We ran r²SCAN+U and HSE06 on Ag2NiVS4 [P-42m, No. 111] and found that its highest infrared-active longitudinal optical mode frequency is 428 1/cm. When hexagonal BN is calculated with r²SCAN and r²SCAN+rVV10, the highest infrared-active longitudinal optical mode frequency is 1623 1/cm. In the lab, BN (cubic, F-43m) shows a zone-centre LO phonon of 1305 cm⁻¹ (zero-pressure intercept of linear pressure fit, Raman spectroscopy). We ran r²SCAN and r²SCAN+rVV10 on Sr2CaSe3 [P-3m1, No. 164] and found that its highest infrared-active longitudinal optical mode frequency is 250 1/cm. We ran r²SCAN on BiWSbO6 [C2] and found that its highest infrared-active longitudinal optical mode frequency is 1005 1/cm. We ran r²SCAN and r²SCAN+rVV10 on rock-salt CaTe [Fm-3m] and found that its highest infrared-active longitudinal optical mode frequency is 224 1/cm. We ran r²SCAN on Zn3CrN4 [Pmn2_1, No. 31] and found that its highest infrared-active longitudinal optical mode frequency is 864 1/cm. We ran r²SCAN and r²SCAN+rVV10 on K3InP2 [Ibam, No. 72] and found that its highest infrared-active longitudinal optical mode frequency is 286 1/cm. We ran r²SCAN+U and HSE06 on MgCoSnO4 [Imma, No. 74] and found that its highest infrared-active longitudinal optical mode frequency is 693 1/cm. We ran r²SCAN on LuBi3O6 [R-3, No. 148] and found that its highest infrared-active longitudinal optical mode frequency is 621 1/cm. When YBiFe2O6 [R3, No. 146] is calculated with r²SCAN+U and HSE06, the highest infrared-active longitudinal optical mode frequency is 664 1/cm. When MnTi3V2(PO4)6 [R3, No. 146] is calculated with r²SCAN+U and HSE06, the highest infrared-active longitudinal optical mode frequency is 1287 1/cm. When CaYAgTe2Se [Cmcm, No. 63] is calculated with r²SCAN and r²SCAN+rVV10, the highest infrared-active longitudinal optical mode frequency is 208 1/cm. When FeVO4 [Cmcm, No. 63] is calculated with r²SCAN+U and HSE06, the highest infrared-active longitudinal optical mode frequency is 1014 1/cm. When Tb2O3 [Ia-3, No. 206] is calculated with r²SCAN, the highest infrared-active longitudinal optical mode frequency is 601 1/cm. We ran PBEsol+U on LaIrSbO6 [P312, No. 149] and found that its highest infrared-active longitudinal optical mode frequency is 664 1/cm. We ran r²SCAN on CaBi4O9 [P2/c, No. 13] and found that its highest infrared-active longitudinal optical mode frequency is 631 1/cm.